{"compound": "bulk CoCl2", "space_group": "R-3m", "system": "etch reaction CoCl2(s) + CH4(g) → CoCl(CH3)(g) + HCl(g)", "method": "HSE06-D3(BJ)//r²SCAN+rVV10", "remark": "only r2SCAN+rVV10 has a lab check's verdict", "energy of the overall reaction per atom removed [eV]": 4.27}
{"compound": "bulk solid phase of NiCl2", "space_group": "R-3m", "system": "etch reaction NiCl2(s) + 2 H2O(g) → Ni(OH)2(g) + 2 HCl(g)", "method": "RPBE//r²SCAN+rVV10", "remark": "only r2SCAN+rVV10 has a lab check's verdict", "energy of the overall reaction per atom removed [eV]": 2.44}
{"compound": "α-AlF3(01-12) at its fivefold site", "system": "reaction Al* + 3 F* + 2 H2(g) → Al vacancy + AlH2F(g) + 2 HF(g) at a top Al atom (originally bonded to 5 F), 1.92 nm² cell", "method": "RPBE//r²SCAN+rVV10", "remark": "r2SCAN+rVV10 missed its lab check on which materials etch", "energy of the overall reaction per atom removed [eV]": 6.32}
{"compound": "fluorinated m-ZrO2(-111) with 18.0 F/nm²", "system": "reaction Zr* + 4 F* + 3 HI(g) → Zr vacancy + ZrFI3(g) + 3 HF(g) at a top Zr atom (originally bonded to already come out onto the surface, 6.4 Å from its site, and has 6 F), reconstructed surface, 1.33 nm² cell", "method": "r²SCAN+rVV10", "remark": "this method missed its lab check on which materials etch; the surface has many rebuilt forms, and lower ones may exist; the surface is metastable, as it has a lower form", "energy of the overall reaction per atom removed [eV]": 3.41}
{"compound": "InF3(01-12)", "system": "reaction In* + 3 F* + TMEDA(g) → In vacancy + InF3(TMEDA)(g) (TMEDA = tetramethylethylenediamine) at a top In atom (originally bonded to 6 F), 1.17 nm² cell", "method": "ωB97M-V//r²SCAN+rVV10", "remark": "not checked against measurements", "energy of the overall reaction per atom removed [eV]": 2.42}
{"compound": "bulk solid phase of ZnF2", "space_group": "P42/mnm", "system": "etch reaction ZnF2(s) + 2 H2(g) → ZnH2(g) + 2 HF(g)", "method": "ωB97M-V//r²SCAN+rVV10", "remark": "only r2SCAN+rVV10 has a lab check's verdict", "energy of the overall reaction per atom removed [eV]": 3.58}
{"compound": "bulk MgCl2", "space_group": "R-3m", "system": "etch reaction MgCl2(s) + 2 HI(g) → MgI2(g) + 2 HCl(g)", "method": "ωB97M-V//r²SCAN+rVV10", "remark": "only r2SCAN+rVV10 has a lab check's verdict", "energy of the overall reaction per atom removed [eV]": 2.57}
{"compound": "a-AlOF", "system": "reaction Al* + 3 F* + 3 Hhfac(g) → Al vacancy + Al(hfac)3(g) + 3 HF(g) at a top Al atom (originally bonded to 4 F and 2 O), reconstructed surface, 1.39 nm² cell", "method": "ωB97M-V//r²SCAN+rVV10", "remark": "r2SCAN+rVV10 missed its lab check on which materials etch; one site of one small amorphous model", "energy of the overall reaction per atom removed [eV]": 3.81}
{"compound": "bulk ScF3", "space_group": "Pm-3m", "system": "etch reaction ScF3(s) + 2 NH3(g) → ScF3(NH3)2(g)", "method": "ωB97M-V//r²SCAN+rVV10", "remark": "only r2SCAN+rVV10 has a lab check's verdict", "energy of the overall reaction per atom removed [eV]": 1.23}
{"compound": "F-covered amorphous Al2O3 (7.2 F atoms/nm²)", "system": "reaction Al* + 3 F* + 3 CH3OH(g) → Al vacancy + Al(OCH3)3(g) + 3 HF(g) at a top Al atom (originally bonded to 2 O and 2 F), lateral cell area of 1.11 nm²", "method": "HSE06-D3(BJ)//r²SCAN+rVV10", "remark": "r2SCAN+rVV10 missed its lab check on which materials etch; one patch of a glass that a learned potential made; the surface is metastable, as it has a lower form", "energy of the overall reaction per atom removed [eV]": 4.68}
{"compound": "fluorinated (111) surface of cubic bixbyite In2O3, 3.4 F atoms/nm²", "system": "reaction In* + 3 F* + Hhfac(g) → In vacancy + InF2(hfac)(g) + HF(g) at a top In atom (originally bonded to 3 O and 3 F), lateral cell area of 1.78 nm²", "method": "HSE06-D3(BJ)//r²SCAN+rVV10", "remark": "r2SCAN+rVV10 missed its lab check on which materials etch", "energy of the overall reaction per atom removed [eV]": 5.38}
{"compound": "bulk solid phase of ZrF4", "space_group": "C2/c", "system": "etch reaction ZrF4(s) + 2 Hhfac(g) → ZrF2(hfac)2(g) + 2 HF(g)", "method": "ωB97M-V//r²SCAN+rVV10", "remark": "only r2SCAN+rVV10 has a lab check's verdict", "energy of the overall reaction per atom removed [eV]": 2.11}